r2SCAN and r2SCAN+rVV10 predicts that MgCdSeS (P3m1) has a high-frequency dielectric constant of 4.79, an ε_ionic of 2.88, a refr. index of 2.19, a double refraction of 0.024, a reflectance R (hν < Eg) of 0.139 and an optical polarizability of 13.6 Å³ per formula unit.

r²SCAN gives BiTiNbO6 (P1) a high-frequency dielectric constant of 5.48, an ε_ionic of 32.1, a refr. index of 2.34, a double refraction of 0.114, a reflectance R (hν < Eg) of 0.161 and an optical polarizability of 17.3 Å³ per formula unit.

r2SCAN+U and HSE06 predicts that Ca2CrVO7 (Cm) has a high-frequency dielectric constant of 3.44, an ε_ionic of 6.12, a refr. index of 1.85, a double refraction of 0.082, a reflectance R (hν < Eg) of 0.090 and an optical polarizability of 17.2 Å³ per formula unit.

r²SCAN gives Ca2ZnF6 (P21/c) a high-frequency dielectric constant of 2.16, an ε_ionic of 4.92, a refr. index of 1.47, a double refraction of 0.025, a reflectance R (hν < Eg) of 0.036 and an optical polarizability of 8.24 Å³ per formula unit.

HSE predicts that Cs7Au5O2 (Immm) has a high-frequency dielectric constant of 4.15, a refr. index of 2.04, a double refraction of 0.053, a reflectance R (hν < Eg) of 0.117 and an optical polarizability of 61.4 Å³ per formula unit.

HSE predicts that CaAl2Cl8 (I41/acd) has a high-frequency dielectric constant of 2.47, a refr. index of 1.57, a double refraction of 0.002, a reflectance R (hν < Eg) of 0.049 and an optical polarizability of 24.2 Å³ per formula unit.

HSE gives Ca(N3)2 (Fddd) a high-frequency dielectric constant of 2.94, a refr. index of 1.72, a double refraction of 0.381, a reflectance R (hν < Eg) of 0.069 and an optical polarizability of 8.64 Å³ per formula unit.

r2SCAN and r2SCAN+rVV10 predicts that HfCl4 (P2/c) has a high-frequency dielectric constant of 3.17, an ε_ionic of 2.36, a refr. index of 1.78, a double refraction of 0.107, a reflectance R (hν < Eg) of 0.079 and an optical polarizability of 13.4 Å³ per formula unit.

r2SCAN+U and HSE06 gives La2CuMnO6 (C2/m) a high-frequency dielectric constant of 5.75, an ε_ionic of 18.2, a refr. index of 2.40, a double refraction of 0.088, a reflectance R (hν < Eg) of 0.169 and an optical polarizability of 17.3 Å³ per formula unit.

HSE predicts that K2HgSnSe4 (I-42m) has a high-frequency dielectric constant of 5.74, a refr. index of 2.40, a double refraction of 0.448, a reflectance R (hν < Eg) of 0.169 and an optical polarizability of 32.8 Å³ per formula unit.

HSE predicts that MgCdSe2 (I-42d) has a high-frequency dielectric constant of 5.03, a refr. index of 2.24, a double refraction of 0.000, a reflectance R (hν < Eg) of 0.147 and an optical polarizability of 14.9 Å³ per formula unit.

r²SCAN predicts that Tb2Ti2O5S2 (I4/mmm) has a high-frequency dielectric constant of 6.19, an ε_ionic of 29.7, a refr. index of 2.49, a double refraction of 0.027, a reflectance R (hν < Eg) of 0.182 and an optical polarizability of 24.8 Å³ per formula unit.